Computed values

compound; space group; system; method; result
(010) CsAu₂P surface; Cmcm; 21.6 Å film; DFT-PBEsol; E_vac − E_VBM 3.42 eV
(101̄0) YCoGa surface; P6̄2m; 11.9 Å film; HSE12s; electron work function 3.01 eV